1. monoclinic Ba3Se4I2 [#15]: r²SCAN+rVV10 shifted to the HSE06 gap computed optical absorption onset relative to E_g 0.18 eV, energy at which direct absorption first reaches 10 per micrometre 2.96 eV, direct absorption coefficient at 589 nm 0.00 per μm, ideal solar cell efficiency η (thickness L = 0.5 μm, direct absorption) 8.0 %
2. monoclinic Ba4Bi2S [#12]: r²SCAN shifted to the HSE06 gap + SOC computed optical absorption onset relative to E_g 0.10 eV, energy at which direct absorption first reaches 10 per micrometre 1.22 eV, direct absorption coefficient at 589 nm 25 per μm, ideal solar cell efficiency η (thickness L = 0.5 μm, direct absorption) 12.4 %
3. monoclinic Na3HfV2Se6 [#12]: r²SCAN shifted to the HSE06 gap computed optical absorption onset relative to E_g 0.05 eV, energy at which direct absorption first reaches 10 per micrometre 1.36 eV, direct absorption coefficient at 589 nm 0.34 per μm, ideal solar cell efficiency η (thickness L = 0.5 μm, direct absorption) 24.2 %
4. Mn2Fe3W(PO4)6 [R3]: r²SCAN+U shifted to the HSE06 gap computed optical absorption onset relative to E_g 0.22 eV, energy at which direct absorption first reaches 10 per micrometre 3.39 eV, direct absorption coefficient at 589 nm 0.68 per μm, ideal solar cell efficiency η (thickness L = 0.5 μm, direct absorption) 14.4 %